According to r2SCAN, NiPdBi2 in P-3m1 has an elastic constant (C11) of 134 GPa, an elastic constant (C12) of 79.2 GPa, an elastic constant (C13) of 86.2 GPa, an elastic constant (C33) of 131 GPa, an elastic constant (C44) of 45.4 GPa and an elastic constant (C14) of 8.8 GPa.
According to r2SCAN, NaGeSbO5 in Pna21 has a mean electron mass of 0.40 m_e.
At the r2SCAN level, HfTa5Nb6 in Immm shows a nearest neighbours (Ta–Nb) of 2.83 Å and a nearest neighbours (Hf–Nb) of 2.93 Å.
According to r2SCAN, TiVIr6 in P4/mmm (remark: metallic, and in good metals electrons carry most of the heat) has a bulk over shear modulus of 1.57, a longitudinal sound speed of 5.79 km/s, a transverse sound speed of 3.40 km/s, a mean sound speed of 3.77 km/s, a Debye temperature of 465 K and a minimum lattice thermal conductivity of 1.2 W/(m K).